formula, system, functional, remark, result
bare Cu(111), "reaction SiMe2(C2H4CF3)(NMe2) → C7H15F3NSi* + H* (by C-H scission; SiMe2(C2H4CF3)(NMe2) = (dimethylamino)dimethyl(3,3,3-trifluoropropyl)silane), 0.88 nm² cell", r²SCAN+rVV10, crowded by its periodic images, "C–H separation at the saddle point for the bond that breaks 2.10 Å; lower bound on the imaginary frequency of the transition state 36 cm^-1; ZPE correction to the transition-state energy, relative to the separated reactants -0.16 eV"
bare Ru(0001), "reaction OctSH → C8H17S* + H* (by C-H scission; OctSH = 1-octanethiol), 1.57 nm² cell", r²SCAN+rVV10, -, C–H separation at the saddle point for the bond that breaks 1.44 Å; lower bound on the imaginary frequency of the transition state 903 cm^-1
clean (110) surface of molybdenum, "reaction Ru(EtCp)2 → C14H17Ru* + H* (by C-H scission; Ru(EtCp)2 = bis(ethylcyclopentadienyl)ruthenium), 1.12 nm² surface unit cell", r²SCAN+rVV10, crowded by its periodic images, "C–H separation at the saddle point for the bond that breaks 1.41 Å; lower bound on the imaginary frequency of the transition state 655 cm^-1; ZPE correction to the transition-state energy, relative to the separated reactants -0.38 eV"
clean (110) surface of tungsten, "reaction pyridine → C5H4N* + H* (by C-H scission), 1.13 nm² surface unit cell", r²SCAN+rVV10, -, "C–H separation at the saddle point for the bond that breaks 1.65 Å; lower bound on the imaginary frequency of the transition state 1104 cm^-1; ZPE correction to the transition-state energy, relative to the separated reactants -0.25 eV"
clean (001) surface of C54-TiSi2, "reaction MoCp2H2 → C10H11Mo* + H* (by C-H scission, with further changes of bonds; MoCp2H2 = bis(cyclopentadienyl)dihydridomolybdenum), 1.57 nm² surface unit cell", r²SCAN+rVV10, the slab has a lower form, C–H separation at the saddle point for the bond that breaks 1.56 Å; lower bound on the imaginary frequency of the transition state 957 cm^-1